Computed values

- α-cristobalite SiO2 (101) with silanol number αOH = 4.9 nm⁻² (single silanols), O atom (in C4H13N2O3Si; bonded to H and O; accepting an H bond from O, donating an H bond to O) of the adsorbed product of the step O-SiH(NMe2)2* + O3 → O-Si(NMe2)2(OOOH)* (earlier: SiH(NMe2)3 binds at O-H and loses NMe2 as HNMe2), surface concentration Γ = 0.61 nm⁻²: r2SCAN on r2SCAN+rVV10 geometries (remark: the product may have lower forms; less sure, as electrons probably drifted into a level that the hole pulls down) final-state Bader charge of O, including the core-hole charge -0.45 e, Bader electron gain ΔN of the adsorbate in response to core ionization (overestimates the transferred charge) 0.09
- aminated m-HfO2(001) (3.8 μ-NH2 nm⁻², 3.8 μ-OH nm⁻²), F atom (bonded to 2 Hf of the surface) of reacted HF (split into F (on Hf) and H (on N)), surface concentration Γ = 0.95 nm⁻²: r2SCAN+rVV10 (remark: the surface is metastable, as it has a lower form; other products may be lower) shortest F–Hf_surf bond distance 2.13 Å, length of the longest bond from fluorine to surface hafnium 2.17 Å, vertical offset Δz from the highest non-H atom of the pre-adsorption surface -0.2 Å